Simulation summary

| formula | symmetry | theory | softest optical mode frequency at q = 0 (negative if unstable) [cm^-1] |
|---|---|---|---|
| Fe2Pd8Al | No. 12 | EAM (force field) | 84.35 |
| BaPbI | No. 166 | SevenNet-l3i5+D3(BJ) (machine-learned potential) | 25.96 |
| La5Ag4Sn | No. 123 | PET-OMat-S (machine-learned potential) | 27.11 |
| MgCdI4 | No. 10 | DFT (LDA) | 49.70 |